Calculated properties

[LDA] rhombohedral perovskite AlBiO₃ (remark: doubtful: it includes the strain energy of another functional's geometry): heat of formation = -2.51 eV per atom